[DFT-PBEsol] Mo4SSe3Te4 in P3m1, neutral Mo-on-Se antisite (site 3 of 3), 48-atom cell: net spin magnetic moment per cell = 1.994 μ_B, largest on-site spin moment = 1.343 μ_B
[DFT-PBE] InAl3Ga2As6 in P3m1, C substituting for As (site 2 of 6), 4.17% C (remark: doubtful: the moment doesn't fit the electron count, so bands are partly filled on this k-mesh): net spin magnetic moment per cell = 0.545 μ_B, largest on-site spin moment = 0.107 μ_B
[DFT-PBE] tetragonal HfZrSi₂O₈ in I4̄m2, point defect Hᵢ⁰, supercell size: 36 atoms (remark: doubtful: the moment doesn't fit the electron count, so bands are partly filled on this k-mesh): net spin magnetic moment per cell = 0.805 μ_B, largest on-site spin moment = 0.433 μ_B
[DFT (r2SCAN)] rhombohedral ZnInAlO₄ in R3m, point defect V_Al⁰, supercell size: 49 atoms: net spin magnetic moment per cell = 3 μ_B, largest on-site spin moment = 0.431 μ_B